1. orthorhombic silver indium diselenide(010) surface, film 8.5 angstroms in thickness: PBEsol+D3 ionization energy 5.56 eV
2. ScSb5Se3Te6 in P1, neutral Sc-on-Sb antisite (site 2 of 5), 30-atom cell, from the pure elements: HSE06+D3(BJ) (remark: doubtful: it includes the strain energy of another functional's geometry) defect formation energy -3.54 eV
3. Ag4Cu in R-3m, (10-11) surface, 9.8 Å film: DFT-r2SCAN surface energy 0.99 J/m2
4. YSc2CuAl3Ge2 in Amm2: vdW-DF (remark: doubtful: it includes the strain energy of another functional's geometry) energy of formation -0.60 eV/atom
5. Mo5RuAgAl in Pmm2, Sn substituting for Al, 1 in 4: DFT-r2SCAN lattice constant a 4.949 Å, lattice constant b 4.996 Å, lattice constant c 4.996 Å, mean distance from the doped site to its 12 nearest neighbours 2.826 Å, change in volume per atom 1.117 %
6. Pd3PtP2Te6 in P-3m1: DFT-HSE06 (remark: doubtful: it includes the strain energy of another functional's geometry) energy of formation -0.28 eV/atom
7. Mn2RhGa in F-43m, substitutional Sn impurity at the Ga site, 1 of 8 replaced: DFT-PBEsol (remark: not the ground state; doubtful) density of states within about 0.4 eV of the Fermi level 1.140 states/eV per atom, net spin moment of the cell 50.22 μB
8. In2GaAs2Sb(100) surface in I-4m2, film 4.3 angstroms in thickness: HSEsol theoretical smallest direct gap 1.238 eV
9. KNaCd2BiSb in Cm: PET-OMat-S (machine-learned potential) volume 32.0 Å³/atom
10. In2AsSb(100) surface in P4/nmm, film 5.7 angstroms in thickness: DFT-PBEsol work function 4.43 eV
11. AlGaSSe2 in Cc: DFT-HSE06 (remark: doubtful: it includes the strain energy of another functional's geometry) energy of mixing from Ga2SSe2 and Al2SSe2 in the Imm2 structure 1.916 meV/atom
12. ScPdSi(001) surface in Pnma, film 14.9 angstroms in thickness: DFT-PBEsol work function 3.48 eV